Calculated properties

Compound	System	Functional	Remark	Molecular adsorption energy, E(surface + molecule) − E(surface) − E(molecule) [eV]
methyl-functionalized amorphous SiO2 (model of SiOCH) with 2.8 Si-CH3/nm² and 1.4 OH/nm²	tricarbonyl(2,3-dimethylbutadiene)ruthenium adsorbed on a full inhibitor layer of bis(dimethylamino)dimethylsilane (bound by SiMe2(NMe2)2 + H* → SiC4H12N* + C2H7N; 0.7 per nm²), 1.45 nm² supercell	optB88-vdW//r2SCAN+rVV10	not checked against measurements; one patch of a glass that a learned potential made; the slab may have a lower form	-0.83